DFT results

Q: What does r2SCAN+rVV10 give for HCOOH adsorbed on Ir(111)-(2×2)-O with 0.25 ML O in fcc hollows (undissociated, 0.98 molecules/nm²)?
A: The shortest bond from adsorbate O to surface Ir is 2.14 Å, the shortest hydrogen bond (O-H···O, from the adsorbate's H to the acceptor) is 1.54 Å, the largest change in C-O bond length on adsorption is -0.054 Å, the largest change in O-H bond length on adsorption is 0.043 Å and the largest change in C-H bond length on adsorption is -0.004 Å.